gaseous CF3CH=CHF (name: (E)-1,3,3,3-tetrafluoropropene) was studied in G0W0@ωB97X-D3(BJ)//ωB97X-D3(BJ) (remark: not checked against measurements), where its binding energy of occupied level 11 counted down from the HOMO, degenerate levels counted once equals 20.4 eV, its binding energy of occupied level 12 counted down from the HOMO, degenerate levels counted once equals 21.7 eV, its binding energy of occupied level 13 counted down from the HOMO, degenerate levels counted once equals 23.8 eV, its binding energy of occupied level 14 counted down from the HOMO, degenerate levels counted once equals 26.6 eV, its binding energy of occupied level 15 counted down from the HOMO, degenerate levels counted once equals 38.3 eV and its binding energy of occupied level 16 counted down from the HOMO, degenerate levels counted once equals 39.1 eV. Within G0W0@ωB97X-D3(BJ)//ωB97X-D3(BJ), gaseous GeMe(CF3) (name: methyl(trifluoromethyl)germanium) (remark: not checked against measurements) is found to have a binding energy of occupied level 11 counted down from the HOMO, degenerate levels counted once of 22.8 eV, a binding energy of occupied level 12 counted down from the HOMO, degenerate levels counted once of 23.0 eV, a binding energy of occupied level 13 counted down from the HOMO, degenerate levels counted once of 37.5 eV and a binding energy of occupied level 14 counted down from the HOMO, degenerate levels counted once of 39.8 eV. Within G0W0@ωB97X-D3(BJ)//ωB97X-D3(BJ), gaseous 1-C6H12 (name: 1-hexene) (remark: not checked against measurements) is found to have a binding energy of occupied level 11 counted down from the HOMO, degenerate levels counted once of 20.9 eV, a binding energy of occupied level 12 counted down from the HOMO, degenerate levels counted once of 23.0 eV, a binding energy of occupied level 13 counted down from the HOMO, degenerate levels counted once of 24.5 eV and a binding energy of occupied level 14 counted down from the HOMO, degenerate levels counted once of 25.6 eV.